Calculations on a (100) slab of Ca6 Ga1 Zn1 [No. 139] (slab thickness = 5.2 Å) with r²SCAN yield a mean distance to the nearest neighbour of 3.237 Å, a distance between the film's outermost nuclei of 2.699 Å and a shortest distance between two atoms of 3.056 Å.

With r²SCAN, we obtain for a (110) slab of Mg1 Zn2 Zr1 [No. 225] (slab thickness = 16.1 Å) a mean distance to the nearest neighbour of 2.787 Å, a distance between the film's outermost nuclei of 14.31 Å and a shortest distance between two atoms of 2.723 Å.

Calculations on a (110) slab of In1 Pd2 Zr3 [No. 123] (slab thickness = 8.9 Å) with r²SCAN yield a mean distance to the nearest neighbour of 2.820 Å, a distance between the film's outermost nuclei of 7.399 Å and a shortest distance between two atoms of 2.708 Å.

Calculations on a (101) slab of Sn2 V1 [No. 140] (slab thickness = 6.2 Å) with r²SCAN yield a mean distance to the nearest neighbour of 2.688 Å, a distance between the film's outermost nuclei of 4.930 Å and a shortest distance between two atoms of 2.652 Å.

With GGA-PBEsol, we obtain for a (101̄0) slab of As1 Au3 Mg4 [No. 166] (slab thickness = 4.0 Å) a mean distance to the nearest neighbour of 2.699 Å, a distance between the film's outermost nuclei of 3.748 Å and a shortest distance between two atoms of 2.594 Å.

Calculations on a (100) slab of Ge3 N4 O3 Y2 [No. 113] (slab thickness = 3.9 Å) with HSE yield a mean distance to the nearest neighbour of 1.849 Å, a distance between the film's outermost nuclei of 3.130 Å and a shortest distance between two atoms of 1.661 Å.

Calculations on a (100) slab of C1 S5 Y5 [No. 12] (slab thickness = 11.5 Å) with r²SCAN yield a mean distance to the nearest neighbour of 2.598 Å, a distance between the film's outermost nuclei of 9.982 Å and a shortest distance between two atoms of 2.380 Å.

With r²SCAN, we obtain for a (110) slab of C4 Hf1 N1 Zr4 [No. 139] (slab thickness = 4.6 Å) a mean distance to the nearest neighbour of 2.196 Å, a distance between the film's outermost nuclei of 2.265 Å and a shortest distance between two atoms of 2.081 Å.